With HSE06 hybrid DFT, we obtain for Ti4GeTe8 (R3m) a maximum absolute local magnetic moment on Ti (atomic-sphere integration) of 0.91 μ_B.
Calculations on MgTiW(PO4)3 (Cc) with HSE06 hybrid DFT yield a maximum absolute local magnetic moment on W (atomic-sphere integration) of 0.90 μ_B and a maximum absolute local magnetic moment on Ti (atomic-sphere integration) of 0.69 μ_B.
With HSE06 hybrid DFT, we obtain for BiPd2F8 (C2/m) a maximum absolute local magnetic moment on Pd (atomic-sphere integration) of 0.31 μ_B.
Calculations on Li2USnCl8 (P-1) with HSE06 hybrid DFT yield a maximum absolute local magnetic moment on U (atomic-sphere integration) of 1.87 μ_B.
With HSE06 hybrid DFT, we obtain for Ni6OF11 (Amm2) a maximum absolute local magnetic moment on Ni (atomic-sphere integration) of 1.82 μ_B and a maximum absolute local magnetic moment on O (atomic-sphere integration) of 0.82 μ_B.
With HSE06 hybrid DFT, we obtain for K2NiPd2O6 (C2/m) a maximum absolute local magnetic moment on Ni (atomic-sphere integration) of 1.71 μ_B.
Calculations on AgNi2Cl6 (P-31m) with HSE06 hybrid DFT yield a maximum absolute local magnetic moment on Ni (atomic-sphere integration) of 1.63 μ_B and a maximum absolute local magnetic moment on Ag (atomic-sphere integration) of 0.27 μ_B.
With HSE06 hybrid DFT, we obtain for RaCo2F6 (P-31m) a maximum absolute local magnetic moment on Co (atomic-sphere integration) of 2.66 μ_B.